Simulation summary

Calculations on an O atom (bonded to 1 In, 1 Ga and 2 Zn; 2.67 Å from the defect) at interstitial H (charge -1; as H on metal; nearest metals Zn at 1.6 Å, Zn at 1.9 Å, Ga at 2.5 Å, Zn at 2.6 Å and Ga at 3.0 Å) in amorphous InGaZnO_x (In/Ga/Zn molar ratio 1/1/2) with r²SCAN (remark: not checked against measurements; a learned potential made the glass; usually not the lowest form at this charge; without the cell's charged background, about 0.2 eV higher per unit of positive charge; with the core hole its sign may differ) yield an O 1s binding energy shift without final-state effects, relative to the O average in the defect-free film of -0.28 eV and an O 1s binding energy shift without final-state effects, relative to the same atom in the absence of the defect of -0.08 eV.

Calculations on an O atom (bonded to 2 In and 1 Ga; 2.80 Å from the defect) at an O vacancy with one H 2.1 Å away (charge -1; as H on metal; the missing O was bonded to 1 In and 3 Zn; the metals nearest to the vacant site are Zn at 1.6 Å, Zn at 1.9 Å, In at 2.0 Å, Zn at 2.7 Å and Zn at 3.3 Å) in amorphous InGaZnO_x (In/Ga/Zn molar ratio 3/1/1) with HSE06 on r2SCAN geometries (remark: such values missed their lab check; a learned potential made the glass; it may ionize in a larger cell; metals trap two of the electrons, and in HSE06 such forms are almost never as stable as charge +1) yield a C_Q(¹⁷O) of 3.17 MHz.

With optB86b-vdW on r2SCAN geometries, we obtain for solute Sb atoms in palladium silicide (Pd2Si) (P-62m) (chemical potentials bounded by the elemental phases or spontaneous vacancy formation, competing compounds not considered) (remark: the same calculation in r2SCAN missed its lab check; this route is in doubt) an equilibrium E_a for Pd-vacancy-assisted diffusion from the ground-state site, Pd-rich of 5.60 eV and an equilibrium activation energy for diffusion by the Pd vacancy mechanism, relative to its most stable site (Si-rich limit) of 1.56 eV.

With RPBE on r2SCAN geometries, we obtain for a lanthanum-on-ruthenium substitution in RuTi (Pm-3m) (chemical potentials bounded by the elemental phases or spontaneous vacancy formation, competing compounds not considered) (remark: not checked against measurements; may not be converged with the cell's size) a defect formation energy of dissolved La, Ru-rich chemical potentials, bulk La reference of 5.55 eV and a defect formation energy of dissolved La, Ti-rich chemical potentials, bulk La reference of 4.06 eV.

Calculations on a chromium-on-boron substitution in c-boron nitride (spin-polarized, total moment 4 μB at charge state -1 and 5 μB at charge state -2) with HSE yield a (-/2-) defect level above the top of the valence band of 5.68 eV and a (-/2-) defect level below the bottom of the conduction band of 0.11 eV.

With GGA-PBEsol, we obtain for the band of the symmetric Ti-O stretch of O bonded to three Ru and Ti (mixed with the Ru-O stretch of O bonded to three Ru and Ti; one mode per cell) at the reacting site after the step Ti(NMe2)4 → Ti(NMe2)3* + NMe2* on p(2×2)-O on Ru(0001) at a quarter monolayer in hcp hollows (cell area 1.0 nm²) (remark: such values missed their lab check in r2SCAN+rVV10; the product may have lower forms) a ν̃_harm of 597 cm^-1.

Calculations on a Si vacancy near the interface of HfO2/SiO2 on Si0.75Ge0.25(001) strained to Si (4.5 Å into the Si0.75Ge0.25 from interface 4, the lower (001) face of Si0.75Ge0.25 against SiO2, at a site bonded to 1 Ge + 3 Si) with HSE (remark: one site in one model) yield a total spin magnetisation in charge state +2 of 0.00 μB and a shortest Si–Ge separation across the vacancy, charge state +2 of 3.64 angstrom.

With r2SCAN on HSE06 geometries, we obtain for a scandium-on-zirconium substitution next to a chlorine-on-oxygen substitution in m-zirconia (charge +1, spin 1/2, on the O site with 3 Zr at a mean 2.09 Å, about C1 symmetry, nucleus: Sc with 6 O at 2.01 to 2.30 Å and 1 Cl at 2.41 Å, part of the defect, 2.3 Å from the atom with the most spin) (remark: not checked against measurements; this charge is never the stable one; the sign means little, as η is near 1) an e²qQ/h of ⁴⁵Sc of 18.3 MHz.

With LC-ωPBE-D3(BJ)/SMD//B3LYP-D4, we obtain for Si–N bond rupture upon H3PO4 attack on the silicon nitride model compound Si(OH)3-NHSiH3 in aqueous media (4 extra explicit H2O, [etchant] = 1 M, associative pathway) (remark: this method missed its lab check; the change with temperature is unreliable; ωB97M-V's Si-N barriers are far below those from measured etch rates) a log10 of the per-bond transition state theory rate in s⁻¹ at 80 °C in 1 M etchant of 5.2 and a log10 of the per-bond transition state theory rate in s⁻¹ at 160 °C in 1 M etchant of 4.8.

With r2SCAN (VASP), we obtain for substitutional S solute on the Se site at the (0001) deformation fault (I2) in cadmium selenide (CdSe) (P6_3mc) (defect charge of 0) a Bader charge of S at the site nearest the fault plane of -0.9 e, a closest sulfur–cadmium contact at the position nearest the plane of the fault of 2.570 angstrom, a S off-site displacement (site nearest the fault plane) of 0.01 angstrom, a sulfur Bader net charge away from the fault (bulk-like site) of -0.9 e, a shortest S–Cd bond length far from the fault of 2.570 angstrom and a distance of the S atom from its ideal site in the bulk-like region far from the fault of 0.01 angstrom.

Calculations on an O atom (bonded to 3 In; 2.77 Å from the defect) at an O vacancy with one H 2.7 Å away (charge -1; as H on metal; the missing O was bonded to 3 In and 1 Zn; the metals nearest to the vacant site are In at 1.5 Å, In at 2.1 Å, Zn at 2.2 Å, In at 2.4 Å and In at 3.7 Å) in indium zinc oxide (amorphous, 2 In per 1 Zn) with HSE06 on r2SCAN geometries (remark: such values missed their lab check; a learned potential made the glass; it may ionize in a larger cell; metals trap two of the electrons, and in HSE06 such forms are almost never as stable as charge +1) yield a C_Q(¹⁷O) of 4.43 MHz.

With r2SCAN with HSE06 band edges, we obtain for a lead-on-scandium substitution in ScAl7N8 (Cm) (ordered alloy) (remark: spin-orbit coupling matters here, and is left out; a charge may not be stable; the host's gap may be too narrow; this method missed its lab check) a (+/0) defect level above the top of the valence band of 3.70 eV, a (+/0) defect level below the bottom of the conduction band of 1.65 eV, a (0/-) defect level above the top of the valence band of 3.89 eV and a (0/-) defect level below the bottom of the conduction band of 1.45 eV.

With PBE0-D3(BJ) on r2SCAN+rVV10 geometries, we obtain for the reaction Si-Si + HBr → Si-Br + H-Si of one molecule with one Si-Si bond in silicon (amorphous, hydrogenated, 10 at.% H, cell formula H12Si108) (typical single bond, r = 2.29 Å, attacked Si (1 H, 3 Si), leaving Si (4 Si, at 103°, 113° and 123° to the bond)) (remark: a learned potential made the glass) a theoretical HOMO–LUMO gap at Γ of the initial molecule-free cell of 2.23 eV and a theoretical Γ-point band gap of the supercell in the pre-reaction complex of 2.18 eV.

Calculations on the band of the C-H stretch of CH3 bonded to N (the higher in wavenumber of 2 such; 4 modes per cell) at the reacting site after the step O-SiMe3* + Sn(NMe2)4 → O-Sn(NMe2)3* + SiMe3(NMe2) (earlier: SiMe3(NMe2) binds at O-H and loses NMe2 as HNMe2) on Q³ α-cristobalite SiO2(101) surface (4.9 SiOH nm⁻²) (cell area 1.6 nm²) with rev-vdW-DF2 (remark: such values missed their lab check in r2SCAN+rVV10; the product may have lower forms) yield a harmonic vibrational frequency (intensity-weighted average) of 2920 cm^-1.

With ωB97M-V//ωB97X-D3(BJ), we obtain for the reactant-side complex (gas-phase oxidative addition, RhCl3 + HF → RhHCl3F) (spin multiplicity 1) (remark: not checked against measurements; a ground state's spin is unsure) a H_rel (298 K, separated reactants as zero) of -49.4 kJ/mol.

With r²SCAN, we obtain for F on O's site next to Ge on Ga's site in β-Ga2O3 (C2/m) (charge 0, on the O site with 3 Ga at 1.84 to 1.94 Å and the Ga site with 4 O at 1.84 to 1.87 Å, atom: Ge with 3 O at 1.84 to 1.91 Å and 1 Ga at 2.60 Å, part of the defect) a net Bader charge on Ge in the ground state of 1.49 e.